DFT results

α-gallium nitride, Ni interstitial defect, charge +2, spin 1, about C3v symmetry, nucleus: Ga with 4 N at 1.91 to 2.01 Å and 1 Ni at 2.63 Å, 2.63 Å from the atom with the most spin, mean of 3 alike by PBEsol on HSE06 geometries (remark: the sign means little, as η is near 1) => e²qQ/h for ⁶⁹Ga 22.1 MHz